Computed values

| Formula | Case | Theory | Remark | Result |
|---|---|---|---|---|
| amorphous HfF4 | ligand transfer F* + Ga(CH3)3 → CH3* + GaF(CH3)2, which hands CH3 to a top Hf atom (originally bonded to 6 F), 1.39 nm² cell | ωB97M-V//r2SCAN+rVV10 | r2SCAN+rVV10 missed its lab check on barriers; a higher saddle may lie on the way; a more strongly bound state lies off this path; one site of one small amorphous model | largest cumulative energy rise from any state to a later one on the reaction and desorption pathway 1.91 eV |
| carbon in-diffusion at Mo(100) | C coverage 1.3 atoms/nm², from the most stable surface site to the most stable subsurface site up to 2.15 Å deep | BEEF-vdW on rescaled rev-vdW-DF2 geometries | the same calculation in rev-vdW-DF2 missed its lab check | Ea (overall, without ZPE) 3.87 eV |
| α-Al₂O₃(0001) hydroxylated to 15.3 bridging OH/nm² | reaction O-H* + O-Ga(OH)2* → (O)2Ga(OH)* + H2O (condensation; following O-H* + GaMe3 → O-GaMe2* + CH4 and then O-GaMe2* + H2O → O-GaMe(OH)* + CH4 and then O-GaMe(OH)* + H2O → O-Ga(OH)2* + CH4; the grafted Ga is bonded to one O and one OH of the surface), A_cell = 1.37 nm² | r2SCAN+rVV10 | not checked against measurements; the path ends above the lowest product, and the step's own rise may be far lower | overall barrier Eb (biggest climb from any state to a downstream state, up to and including desorption) 1.27 eV |
| oxygen in-diffusion at Ir(100) | O coverage 1.7 atoms/nm², from the most stable surface site to the most stable subsurface site up to 2.15 Å deep | rev-vdW-DF2 | this method missed its lab check; the real surface reconstructs, unlike this one | Ea (overall, without ZPE) 3.41 eV; zero-point energy correction to the barrier -0.01 eV; attempt frequency ν0 (T = 300 °C) 3e+12 s⁻¹ |
| β-phase Si₃N₄(0001) with surface group densities of 6.0 nm⁻² (NH₂) and 6.0 nm⁻² (NH) | reaction CoCp(CO)2 → Co(C5H5)(CO)* + CO (neutral ligand's displacement), in-plane supercell area 1.50 nm² | HSE06-D3(BJ)//r2SCAN+rVV10 | not checked against measurements; a spin crossing wasn't calculated | max(Ej − Ei) over all states i and later states j of the reaction path, including the desorbed state 1.27 eV |